Computed values

At the r2SCAN+D3(BJ)-ATM level, a (010)-oriented surface of VNbO5 (space group Cm, #8) (7.4 Å thick) shows a surface energy of 0.61 J/m².

At the DFT (PBEsol) level, a Mn-for-Si substitution (Mn_Si) (site 3 of 8) in ordered Si0.5Ge0.5 (space group P3m1, #156) (sublattice concentration 1/24) (remark: doubtful: the moment doesn't fit the electron count, so bands are partly filled on this k-mesh) shows a calculated gap between filled and empty levels of 0.000 eV.

According to HSE06@PBE, a free-standing 2D crystal of Bi2SbAsSeTe5 (space group Pm, #6) (1-layer slab) has a calculated band gap of 0.92 eV.

According to DFT (PBE), Se substituting for Br in rock-salt NaBr (space group Fm-3m) (1 in 16) has a lattice constant a of 6.041 Å, a mean distance from the doped site to its 6 nearest neighbours of 3.036 Å and a change in volume per atom of 0.279 %.

At the DFT (PBEsol) level, a (001)-oriented surface of rock-salt RbF (8.4 Å thick) shows a calculated smallest direct gap of 5.024 eV. When bulk RbF (rock salt, Fm-3m) is measured, the band gap is 10.3 eV (mostly low-temperature values).

At the PET-OMat-S (machine-learned potential) level, a neutral Nb vacancy (next to 12 Co and 4 Nb) in TiNb3Co8 (space group P-4m2) (24-atom cell, from the pure elements) shows a formation energy of 2.34 eV.

At the DFT (PBEsol) level, K4Na4AsPCl2 (space group Pm) shows a density of 2.042 g/cm³, a mean distance to the nearest neighbour of 2.996 Å, a lattice constant a of 8.060 Å, a lattice constant b of 4.888 Å, a lattice constant c of 8.777 Å and a β of the conventional cell of 90.14 °.

At the BLYP level, a (10-10)-oriented surface of hexagonal CdTe (12.1 Å thick) shows an ionization energy of 5.05 eV. As measured, CdTe (phase not stated) has an ionisation energy of 5.78 eV (p-type, quoted as hole affinity).